DFT results

Q: What does r2SCAN meta-GGA give for a (100) slab of orthorhombic Ni<sub>2</sub>AgSn (space group Ama2, no. 40) (film thickness 4.4 Å)?
A: The specific surface energy is 1.0 J/m2.

Q: What does AK13 give for a Sb atom occupying a Zn lattice site (Sb<sub>Zn</sub>) in tetragonal NaZnAsO<sub>4</sub> (space group I-4, no. 82) (substituted fraction x = 1/5)?
A: The net spin magnetic moment per cell is 1 μB and the max. atomic spin moment m<sub>s</sub> is 0.255 μB.

Task: estimate the GGA-PBEsol result for a (10-10) slab of hexagonal CoMoAs<sub>2</sub> (space group P6<sub>3</sub>/mmc, no. 194) (film thickness 5.9 Å).
Answer: electron work function 4.8 eV

Q: What does PET-OMAD-S (machine-learned potential) give for the (010) surface of LaY5Bi6 (space group C2/m) (13.4 Å film)?
A: The specific surface energy is 1.0 J/m2.

Q: What does r2SCAN meta-GGA give for the (010) surface of LaYIrGa (space group Amm2) (4.2 Å film)?
A: The density of states within about 0.2 eV of the Fermi energy is 0.823 states/eV per atom.

Task: estimate the HSE06 hybrid DFT result for a Ge atom occupying a B lattice site (Ge<sub>B</sub>) in cubic LiCa<sub>4</sub>B<sub>3</sub>N<sub>6</sub> (space group Im-3m, no. 229) (substituted fraction x = 1/6).
Answer: calculated maximum gap around the Fermi energy 1.460 eV, calculated electronic gap between occupied and empty levels 1.460 eV, net spin magnetic moment per cell 1 μB and max. atomic spin moment m<sub>s</sub> 0.205 μB

Task: estimate the r2SCAN meta-GGA result for a (110) slab of tetragonal ordered LaP<sub>0.5</sub>As<sub>0.5</sub> (space group P4/mmm, no. 123) (film thickness 9.1 Å).
Answer: average nearest-neighbor distance ⟨d<sub>NN</sub>⟩ 3.001 Å, z<sub>max</sub> − z<sub>min</sub> of the slab's atomic positions 6.144 Å and separation of the closest pair of atoms 2.946 Å

Q: What does GGA-PBEsol give for a neutral Pd vacancy (V<sub>Pd</sub>) (site 4 of 4) in tetragonal Pd<sub>9</sub>Ni<sub>2</sub>Te (space group P4/mmm, no. 123) (24-atom simulation cell)?
A: The density of states within about 0.4 eV of the Fermi energy is 1.341 states/eV per atom, the spin polarisation of the electronic states near the Fermi level is -31.39 % and the max. atomic spin moment m<sub>s</sub> is 0.755 μB.